Compound; Space group; Theory; Permittivity at 633 nm (ε1); Permittivity at 633 nm (ε2)
cubic GdS; Fm-3m; r2SCAN; -9.6; 5.3
tetragonal Ca₂Ni₄GaP₃; P-4m2; r2SCAN; -3.5; 10
tetragonal Sc₂ZrSn; P4/mmm; r2SCAN; 1.1; 12
tetragonal Cu₂Au₆Zn; P4₂/mnm; r2SCAN; -12; 4.9
monoclinic Sc₈C₅; C2/m; r2SCAN; 4.3; 12
Ba4LaZr3O12; Im-3m; r2SCAN; 3.0; 0.13
monoclinic SrMg₂Zn₂; C2/m; r2SCAN; -7.9; 13
Sr2Cu3AgAs4; P-4m2; r2SCAN; 3.4; 4.2
C15 YbCo₂; -; r2SCAN; -11; 27
orthorhombic ordered Ba₀.₅Ca₀.₅Ge₂; Immm; r2SCAN; 2.5; 8.6
monoclinic Rb₂Tl₂Te₂Se; C2/m; r2SCAN+rVV10; 3.6; 3.5
orthorhombic ScCuGe₂; Cmcm; r2SCAN; -3.2; 23
Ni2In-type YbH₂; -; r2SCAN; 5.0; 9.1
orthorhombic Sr₃Au₄Sn₄; Immm; r2SCAN; -6.1; 12
rhombohedral Zr₆Al₇; R-3m; r2SCAN; -2.0; 27
tetragonal ordered Mg₂.₅Zn₀.₅In; I4/mmm; r2SCAN; -36; 16
cubic CaLu₂; Fd-3m; r2SCAN; -7.2; 14
orthorhombic Sr₂PtGe₃; Fmmm; r2SCAN; 5.6; 12
orthorhombic Y₄NiRh₃; Pmmm; r2SCAN; -4.5; 9.5
orthorhombic Sc₅Rh₆Cu; Immm; r2SCAN; -3.7; 14
rhombohedral Sc₃MgNi₈; R3m; r2SCAN; -11; 18
monoclinic MoGeAs; C2/m; r2SCAN; 19; 15
monoclinic AgSn₂SbTe₄; P2/m; r2SCAN+rVV10; -12; 26
Sc4RuIr2; R-3m; r2SCAN; -1.1; 13